Computed values

Compound & Case & Method & Remark & Result \\
\hline
aqueous Si–Si hydrolysis of the silicon model cluster Si(SiH₃)₂(OH)–SiH₃ & 3 further explicit waters, in pure water, associative path & PBE0-D3(BJ)/SMD//B3LYP-D4 & this method missed its lab check; the change with temperature is unreliable & log10 of the per-bond transition state theory rate in s⁻¹ at 80 °C in pure H2O -3.9; log10 of the per-bond transition state theory rate in s⁻¹ at 160 °C in pure H2O -2.3 \\
unsupported 4-cation-layer (111) slab cleaved from ferroelectric o-ZrO₂ (Pca21) & polar axis c, with 1 × (OH⁻ added on the positive face and H⁺ added on the negative face) per 46 Å² cell & one-shot HSE06 on r2SCAN+rVV10 orbitals and geometries & not checked against measurements & γ_surf (mean of both faces, relative to the crystal and free H2O at 0 K) 0.91 J/m2; E_rel w.r.t. monoclinic P21/c bulk and H₂O(g) at 0 K 388.7 meV per cation; relative energy of the parent bulk polymorph, referenced to bulk monoclinic P21/c 62.4 meV per cation; reaction energy relative to the bare film per pair of charges added to the surfaces, with uptake of H₂O (negative if favorable) -1.741 eV \\